Simulation summary

At the DFT-r2SCAN level, the (103) surface of Ni13Pt2 in P-1 shows a work function φ of 4.88 eV.

According to DFT-r2SCAN, the (110) facet of sodium nickel cobalt oxide (Na2NiCoO4) in Imma has a work function φ of 3.95 eV.

At the DFT-r2SCAN level, the (21-30) facet of yttrium bismuth selenide (Y2BiSe) in P63/mmc shows a work function φ of 3.26 eV.

According to DFT-PBEsol, the (110) surface of FeGe2 in I4/mcm has a work function φ of 4.67 eV.